Computed values

crystal; system; theory; remark; result
reaction SiH3SiH2* → SiH3* + SiH2* on Ni-terminated δ-Ni2Si(100) (axes b < a < c) precovered with 13.4 Si per nm²; 1.05 nm² cell; rev-vdW-DF2; "this method missed its lab check on clean surfaces' barriers; the surface itself rearranges"; "activation energy from the adsorbed reactant 1.44 eV; activation energy of the reverse reaction from the separately adsorbed products 1.82 eV"
isolated slab of 4 cation layers cleaved from bulk brookite TiO2 parallel to (210); indexed on a 9.2 × 5.4 × 5.1 Å cell, with 7 H2O taken up on each face per 73 Å² cell; r2SCAN+rVV10; not checked against measurements; "effective coordination number (ECoN) of cation layer 1, counted from the surface (average of the two surfaces) 5.7; effective coordination number (ECoN) of cation layer 2, counted from the surface (average of the two surfaces) 5.8"
amorphous In-Ga-Zn oxide (In:Ga:Zn = 10:1:1); "In atom (bonded to 5 O; to 6 O without the defect; 2.48 Å from the defect) at an O vacancy (charge +2; the missing O was bonded to 4 In; nearest metals In at 2.3 Å, In at 2.5 Å, In at 2.5 Å, In at 3.1 Å and In at 3.6 Å)"; r²SCAN; "such values missed their lab check, which had only other elements; a learned potential made the glass"; "¹¹⁵In quadrupolar coupling constant C_Q 366 MHz; EFG asymmetry parameter η 0.04"
GaN (P63mc) at a doping level of 1.2×10²¹ cm⁻³ (2.78% substitution of Ga by Sc); periodic array of neutral dopants, at the undoped r2SCAN lattice, no spin-orbit coupling; TASK on r2SCAN geometries; the same calculation in HSE06 missed its lab check; calculated ΔE_g on doping (host-like band edges) 0.115 eV